Computed values

We ran PBEsol+DMFT on a (112̄0) slab of BaVRuO₆ (P312) (7.7 Å thick layer) (remark: not the ground state; doubtful: differences from other cells or methods may come from unequal k-meshes, smearings or other settings) and found that its theoretical E_g is 0.33 eV.
We ran r2SCAN+D3(BJ) on Na2In2AsP (P-1) (remark: doubtful: it includes the strain energy of another functional's geometry) and found that its formation energy from the elements is -0.47 eV per atom.
When a neutral hafnium vacancy (next to 3 S and 3 Se) in a sheet of Hf₂S₃Se (simulation box of 36 atoms) is calculated with HSE06, the theoretical largest energy gap near the Fermi level is 0.927 eV and the highest spin moment of any atom is 0.508 μ_B.
When Ga₂Al₃As₄Sb (Imm2) is calculated with PET-MAD-S 1.6 (machine-learned potential), the atomic volume is 24.1 Å^3/atom.